DFT results

La$_{3}$Cd$_{2}$Sn$_{4}$ (C2/m, monoclinic) / optB88-vdW / formation energy -0.57 eV per atom
U$_{2}$N$_{2}$Se (P$\bar{3}$m1, trigonal) / r2SCAN-L / formation energy -1.83 eV per atom
Hf$_{3}$TiRh$_{4}$As$_{4}$ (Pm, monoclinic) / HSE / formation energy -1.19 eV per atom
TaAu2Cu (P4/mmm) / HSE (remark: doubtful: it includes the strain energy of another functional's geometry) / formation energy -0.04 eV per atom
Ta$_{2}$Mo$_{4}$C$_{3}$ (C2/m, monoclinic), C2/m configuration, 50% heteroatomic pairs / PET-OMat-S (machine-learned potential) / formation energy -0.32 eV per atom
InGeP (P3m1, trigonal) / r²SCAN / formation energy 0.04 eV per atom
C$_{14}$H$_{18}$Br$_{2}$At$_{2}$N$_{2}$ (P$\bar{1}$, triclinic) / GGA-PBEsol / formation energy -0.15 eV per atom
Ti4PbC2Se (P-6m2) / r²SCAN / formation energy -0.99 eV per atom
C$_{8}$H$_{7}$NO$_{2}$ (P2$_{1}$, monoclinic) / r²SCAN (remark: doubtful: it includes the strain energy of another functional's geometry) / formation energy -0.27 eV per atom
InTiTe$_{2}$ (P4/mmm, tetragonal) / mBEEF / formation energy -0.42 eV per atom
MgZrCoIn (F$\bar{4}$3m, cubic) / LDA / formation energy -0.19 eV per atom
TiV$_{3}$S$_{5}$Te$_{3}$ (P3m1, trigonal) / MACE-MPA-0 (machine-learned potential) (remark: doubtful: it includes the strain energy of another functional's geometry) / formation energy -0.71 eV per atom
Co3Ni5Al4 (P3m1) / BEEF-vdW (remark: doubtful: it includes the strain energy of another functional's geometry) / formation energy -0.41 eV per atom
La$_{2}$Cu$_{2}$PbSn (P$\bar{6}$m2, hexagonal) / GGA-PBEsol / formation energy -0.53 eV per atom
Ba4Li8SnBiAs6 (I-42m) / GAM / formation energy -0.45 eV per atom
Mo2PdNiSi2 (F-43m) / GGA-PBEsol / formation energy 0.09 eV per atom
La$_{6}$SnPb$_{2}$ (Amm2, orthorhombic) / r²SCAN / formation energy -0.66 eV per atom
W$_{2}$VSnS$_{8}$ (P3m1, trigonal) / HSE (remark: doubtful: it includes the strain energy of another functional's geometry) / formation energy -0.51 eV per atom
TiSnPt$_{3}$Se$_{10}$ (P3m1, trigonal) / r²SCAN (remark: doubtful: it includes the strain energy of another functional's geometry) / formation energy -0.60 eV per atom
NbCo3Al2 (P4/mmm) / RPA@PBEsol (remark: doubtful: it includes the strain energy of another functional's geometry) / formation energy -0.36 eV per atom
Ta$_{2}$Nb$_{4}$As$_{3}$Sb$_{3}$ (Cm, monoclinic) / GGA-PBEsol / formation energy -0.39 eV per atom
Mn2CoZnC (P4/mmm) / RPA@PBEsol (remark: doubtful: it includes the strain energy of another functional's geometry) / formation energy -0.01 eV per atom
Mg$_{3}$Y$_{2}$CuAu (P1, triclinic) / r²SCAN (remark: doubtful: the cells may differ in a second way, such as a distortion that only some of them made, so their differences needn't come from the stated change) / formation energy -0.35 eV per atom
Y$_{2}$RePt$_{3}$Si$_{4}$ (P$\bar{4}$m2, tetragonal) / MS0 / formation energy -0.94 eV per atom
Hf4Ni3Au (Pm) / r²SCAN / formation energy -0.48 eV per atom
PtSnMoTe$_{6}$ (P3m1, trigonal) / r²SCAN (remark: doubtful: it includes the strain energy of another functional's geometry) / formation energy -0.16 eV per atom
PbAgTeF (P4/nmm, tetragonal) / GGA-PBEsol / formation energy -0.97 eV per atom
VNi$_{5}$Cu$_{2}$ (I4/mmm, tetragonal) / GGA-PBEsol / formation energy -0.13 eV per atom
MgHgCdS3 (P3m1) / LDA / formation energy -0.87 eV per atom
Ir$_{2}$ZnAl (Pm$\bar{3}$m, cubic) / rVV10 (remark: doubtful: it includes the strain energy of another functional's geometry) / formation energy -0.56 eV per atom
Mn$_{5}$Fe$_{4}$Ni (P4/mmm, tetragonal) / WC / formation energy 0.10 eV per atom
CoPtNi6Si8 (Pm) / MACE-MPA-0 (machine-learned potential) / formation energy -0.53 eV per atom